Calculated properties

Zr2B2N in R-3m; DFT-PBEsol; calculated density: 6.71 g/cm³; formation energy ΔE$_{cp}$ relative to the most competing phases: 51 meV atom⁻¹; total density of states (TDOS) at E$_{F}$: 0.24 per eV per atom
MgZrSb$_{2}$O$_{8}$ in Immm, no. 71, temperature: 300, grain: 20; hybrid DFT (HSE06); HSE06 lattice thermal conductivity κ$_{lat}$ in the c direction at 300 K from the phonon Boltzmann equation: 26.62 W m⁻¹ K⁻¹
Zr$_{3}$Al$_{3}$N (zirconium aluminum nitride) in Fd$\bar{3}$m, no. 227, spin-orbit: if heavy; phonons alone in r2SCAN, at 300 K; resistivity due to phonon scattering at 300 K, calculated with the r2SCAN functional and any correction for spin-orbit interaction: 74.14 uOhm cm; electronic mean free path ℓ at T = 300 K from r²SCAN, with any spin–orbit coupling correction included: 3.9 nm
Ba3Pd2 in P-3m1; DFT (r2SCAN); shear modulus: 7 GPa; tensile modulus: 18 GPa
Ga3Mo4Se10S in P321; DD-r2SCANH with spin-orbit coupling; DD-r²SCANH E$_{g}$(min. direct) − E$_{g}$(fundamental): 0.27 eV
SrPt3Si in P4mm; DFT (r2SCAN); line resistivity at 8 nm linewidth and 300 K (square cross-section, r2SCAN): 29.2 uOhm cm
ScHO in P6$_{3}$mc, no. 186; r2SCAN+rVV10; compression modulus: 155 GPa
(011)-oriented Ir$_{3}$Ge$_{2}$Te surface in Pnma, no. 62; r2SCAN+rVV10; work function Φ: 4.7 eV
chalcopyrite BeSiAs$_{2}$ in I$\bar{4}$2d, no. 122, temperature: 300; Boltzmann equation in r2SCAN+rVV10; average lattice thermal conductivity at 300 K (r2SCAN+rVV10): 127.5 W m⁻¹ K⁻¹; lowest directional κ$_{L}$ at 300 K (r2SCAN, phonon BTE): 126.58 W m⁻¹ K⁻¹; κ$_{L}$,max/κ$_{L}$,min at 300 K (r2SCAN, BTE): 1.02; r2SCAN BTE mode-averaged phonon linewidth normalized by frequency at 300 K: 0.20 %; Wigner coherence term as a fraction of the total lattice thermal conductivity at 300 K (r2SCAN, Boltzmann transport): 0.33 %
Ca$_{2}$TaNbN$_{4}$ (calcium tantalum niobium nitride) in P2/m, no. 10; DFT (r2SCAN); compression modulus: 209 GPa
Sr2Bi2ZnTi3O12 in R3; r2SCAN, at 0 K, by one route; P$_{s}$: 69.0 μC/cm²
Lu$_{2}$PdSi$_{3}$ (lutetium palladium silicide) in Pmma, no. 51; DFT (r2SCAN); heat of formation: -0.9 eV atom⁻¹